Computed values

Y2IrPdC (P4/mmm)
functional: DFT (r2SCAN)
lattice constant a: 4.979 Å
lattice constant c: 3.807 Å

HfTe3 (P21/m), tin incorporated on the hafnium sublattice, 12.5% Sn-doped
functional: r2SCAN+rVV10
lattice constant a: 5.926 Å
lattice constant b: 3.918 Å
lattice constant c: 10.21 Å
mean distance from the doped site to its 8 nearest neighbours: 3.154 Å
change in volume per atom: 1.106 %

Y3ScO6 (R-3), antimony incorporated on the scandium sublattice (site 1 of 2), sublattice concentration 1/4
functional: DFT (r2SCAN)
lattice constant a: 9.467 Å
lattice constant c: 11.13 Å
mean distance from the doped site to its 6 nearest neighbours: 2.257 Å
change in volume per atom: 2.069 %

Co4NiSi5 (P4/m), copper incorporated on the nickel sublattice, sublattice concentration 1/4
functional: DFT (r2SCAN)
remark: doubtful: the cells may differ in a second way, such as a distortion that only some of them made, so their differences needn't come from the stated change
lattice constant a: 6.323 Å
lattice constant c: 2.647 Å
mean distance from the doped site to its 14 nearest neighbours: 2.597 Å
change in volume per atom: 0.324 %